DFT results

With optPBE-vdW, we obtain for orthorhombic BaPdAs₂ (Cmcm, No. 63) (fixed BaPdSb₂ cell) a DOS within ~0.2 eV of EF of 0.508 states/eV per atom.
Calculations on orthorhombic TiCu₅ (Cmmm, No. 65) with LDA yield a DOS within ~0.2 eV of EF of 0.774 states/eV per atom.
With WC, we obtain for tetragonal Pd₂AgSn (P4/mmm, No. 123) a DOS within ~0.2 eV of EF of 0.461 states/eV per atom.
With optPBE-vdW, we obtain for tetragonal MgScNi (I4mm, No. 107) a DOS within ~0.2 eV of EF of 0.620 states/eV per atom, a mean magnitude of the group velocity on the Fermi surface of 4.271 10⁵ m/s, a Voigt–Reuss–Hill shear modulus of 32.44 GPa, an E_Hill of 82.99 GPa, an elastic constant C11 of 112.4 GPa and an elastic constant C12 of 40.08 GPa.
Calculations on monoclinic CuBi₂CrO₆ (C2/m, No. 12) with optB88-vdW yield a DOS within ~0.2 eV of EF of 0.530 states/eV per atom, a spin polarization P close to the Fermi level of 29.54 % and a maximum atom-resolved spin moment of 1.975 Bohr magnetons.
With LDA, we obtain for RuNi2Cu (P-6m2) (+0.5% biaxial strain in the (11-20) plane) a DOS within ~0.2 eV of EF of 1.075 states/eV per atom and a mean magnitude of the group velocity on the Fermi surface of 3.196 10⁵ m/s.
Calculations on tetragonal TiNb (I4/mmm, No. 139) with r2SCAN+SOC yield a DOS within ~0.2 eV of EF of 1.687 states/eV per atom.
Calculations on tetragonal TiCoAgCu (P4mm, No. 99) (pressure: 6 GPa) with HSE06 yield a DOS within ~0.2 eV of EF of 0.706 states/eV per atom and a mean magnitude of the group velocity on the Fermi surface of 2.651 10⁵ m/s.
Calculations on cubic Zr₃Te (Pm3̄m, No. 221) (fixed Ti₃Te cell) with LDA yield a DOS within ~0.2 eV of EF of 0.981 states/eV per atom.
Calculations on orthorhombic MgZr₃N (Pmmm, No. 47) (-1.2% strain applied along the [100] axis) with LDA yield a DOS within ~0.2 eV of EF of 0.628 states/eV per atom.
Calculations on trigonal TiMoS₂Te₂ (P3m1, No. 156) with rVV10 yield a DOS within ~0.2 eV of EF of 0.410 states/eV per atom.
With r2SCAN, we obtain for tetragonal Cu₂HgPbS₄ (I4̄2m, No. 121) (-1% biaxial strain parallel to (001)) a DOS within ~0.2 eV of EF of 0.251 states/eV per atom, a strain energy per atom of 0.828 meV/atom and an average in-plane stress (tensile positive) of -0.596 GPa.
Calculations on rhombohedral Si₂CGe (R3m, No. 160) with HSE06 yield a DOS within ~0.2 eV of EF of 0.116 states/eV per atom.
Calculations on cubic NiAlP (F4̄3m, No. 216) with HSEsol yield a DOS within ~0.2 eV of EF of 0.106 states/eV per atom.
Calculations on TiAs (P-6m2) with TPSS yield a DOS within ~0.2 eV of EF of 0.564 states/eV per atom, a mean magnitude of the group velocity on the Fermi surface of 2.873 10⁵ m/s, a spin polarization P close to the Fermi level of -8.21 % and a maximum atom-resolved spin moment of 0.575 Bohr magnetons.
With PBEsol, we obtain for tetragonal Y₄InZn (P4/mmm, No. 123) (fixed Y₄AuZn cell) a DOS within ~0.2 eV of EF of 1.155 states/eV per atom.